r²SCAN + T-matrix and Boltzmann transport gives the point defect Na_{In} in ZnInGaO₄ (R3m) (ordered host, 1×10²⁰ defects per cm³ in charge state -2, at 300 K, within the RTA, excluding free-carrier scattering) (remark: this method missed its lab check on dopants that give free carriers; the defect's scattering is probably a little low; the change in the bonds probably reaches beyond the atoms calculated; the real, disordered material conducts heat much less well) a phonon MFP at 50% thermal conductivity accumulation of 190 nm.